Simulation summary

We ran r²SCAN+rVV10 on VSSe (space group P3m1) (+1.6% biaxial strain in the (0001) plane) and found that its average DOS within approximately ±0.2 eV of the Fermi level is 0.388 states/eV per atom, its spin polarisation in the vicinity of the Fermi level is 56.83 % and its maximum spin magnetic moment on a single atom is 1.235 Bohr magnetons.